First-principles data

| crystal | space group | case | theory | result |
|---|---|---|---|---|
| SrAl$_2$ZrO$_6$ | R32, #155 | - | SevenNet-0+D3(BJ) (machine-learned potential) | mean atomic volume 10.3 A^3/atom |
| calcium thioaluminate (CaAl$_2$S$_4$) | Fd-3m, #227 | - | PET-OMat-S (machine-learned potential) | frequency of the lowest Γ-point optical mode (negative values denote imaginary frequencies) 122.0 1/cm |
| potassium hexahydridoplatinate(IV) (K$_2$PtH$_6$) | Fm-3m, #225 | -1.2% (110) biaxial strain | PBE | mean atomic volume 14.9 A^3/atom |
| Pb$_2$TiSnO$_6$ | Pmm2, #25 | - | GW (G0W0 from PBEsol) | calculated energy gap 3.71 eV |